According to DFT (r2SCAN), a neutral W antisite on the Br site in K2WCl4Br2 (I4/m, tetragonal) (36-site supercell, all Δμ = 0 relative to the elemental phases) has an energy of formation of 5.9 eV.

At the r²SCAN+SOC level, the (11-20) surface of IrRh2Pt (R-3m, rhombohedral) (4.1 Å thin film) (remark: doubtful: it includes the strain energy of another functional's geometry) shows a surface formation energy of 2.6 J/m2.

At the vdW-DF level, a neutral Li antisite on the Al site in LiZn2AlO4 (I-42m, tetragonal) (40 atoms per supercell) shows a net magnetic moment of the simulation cell (spin only) of 1.999 μ_B and a largest local spin magnetic moment μ_spin of 0.281 μ_B.

According to PET-OMat-S (machine-learned potential), Zn substituting for Mg (4-fold site) in Mg2Ge (P31m) (1 in 18) has a substitutional energy of 0.3 eV.

At the hybrid DFT (HSE06) level, the (100) surface of V3W2Mo3 (Immm, orthorhombic) (7.7 Å thin film) (remark: doubtful: it includes the strain energy of another functional's geometry) shows a surface formation energy of 3.7 J/m2.

According to hybrid DFT (HSE06), a neutral Te antisite on the Sn site in Pb3SnSeTe3 (Pmm2, orthorhombic) (32-site supercell, all Δμ = 0 relative to the elemental phases) (remark: doubtful: it includes the strain energy of another functional's geometry) has an energy of formation of 1.7 eV.

According to DFT-PBEsol, Mn5Ga6 (Immm, orthorhombic) has a min. optical phonon freq. at Γ (imag. as negative) of 69.92 1/cm.

At the DFT (LDA) level, a neutral N vacancy (next to 5 Ti and 1 Zr) in ZrTi3N2 (Amm2) (24-atom cell) shows an electronic DOS in a window of about ±0.4 eV centered on the Fermi energy of 0.670 states/eV per atom.